- Al₂SeTe (R3m): rVV10 electron effective mass 0.36 electron masses
- InGaAlP3 (P3m1), +0.75% biaxial strain in the (11-20) plane: PBE+D3(BJ) electron effective mass 0.20 electron masses
- BiN₂Sc (C2/m): PBEsol electron effective mass 0.42 electron masses
- CsYF4 (R-3m): PBEsol electron effective mass 0.47 electron masses
- LiAsO2 (P3m1): LDA electron effective mass 1.00 electron masses
- HfO₈Zr₃ (C222): PBEsol electron effective mass 0.61 electron masses
- HfO₅W (C2/m), Cm ordering, 86% unlike pairs: PBE (remark: doubtful) electron effective mass 0.51 electron masses
- AlB3N4 (Imm2): GFN1-xTB (tight binding) (remark: doubtful: it relaxed to a cell whose proportions differ from the given one's by over 8%) electron effective mass 1.22 electron masses
- cubic cadmium fluoride: r2SCAN+D3(BJ) electron effective mass 0.40 electron masses; vs measured: electron mass = 0.4 m_e
- HfGeSi2O8 (P3m1): PBE electron effective mass 0.64 electron masses
- α-tungsten trioxide (P4/ncc): PBEsol (remark: doubtful) electron effective mass 0.26 electron masses; vs measured: WO3 (P21/c): electron mass = 0.9 m_e (298 K, approximate value)
- PbGeSiS6 (P2): PBE (remark: doubtful: the gap is so narrow that the bands may be inverted) electron effective mass 0.14 electron masses
- Al₄As₅Ga (R3m): PBE electron effective mass 0.08 electron masses
- Al₂As₃Ga (P3m1), +1.6% strain along [11̄00], no Poisson relaxation: PBEsol electron effective mass 0.07 electron masses
- Be₂Se₂Te₃Zn₃ (R3m): PBEsol+U electron effective mass 0.13 electron masses
- Lu2TaNbO8 (P2), -0.75% uniaxial strain along [100]: PBE electron effective mass 3.97 electron masses
- Bi2OSeTe (R3m): LDA electron effective mass 0.20 electron masses
- BiSb₂ScTe₆ (R3m): r2SCAN+D3(BJ) electron effective mass 0.20 electron masses
- Ge₂SSe₃Sn₂ (Pm), +2.4% (001) biaxial strain: rev-vdW-DF2 (remark: doubtful: the k-points may have missed a band edge, or a crossing of bands) electron effective mass 0.28 electron masses
- HfO₆Zr₂ (P3̄m1): PBE electron effective mass 0.91 electron masses
- GeN₄Si₂ (P2₁/m), +1% (001) biaxial strain: LDA electron effective mass 0.48 electron masses
- O₈Si₃Sn (C2): LAK electron effective mass 0.65 electron masses
- BiNaSeTe (R3m): PBE electron effective mass 0.15 electron masses
- double perovskite cesium silver antimony bromide (Fm3̄m): PBE+D3 electron effective mass 0.27 electron masses